{"compound": "monoclinic HfO2", "space_group": "P21/c", "system": "Rh at the Hf position, total magnetization (μB): 1 for q = -2, 0 for q = -3, metastable minimum for q = -3", "method": "DD-r²SCAN + one-dimensional multiphonon theory with HSE06 coupling", "remark": "a lower electronic state was found; one vibration describes it poorly; depends on where the coupling is taken; such values missed their lab check badly, and real capture can be far faster", "direct multiphonon electron capture cross-section at 300 K, charge state -2 [cm²]": 1.6e-20}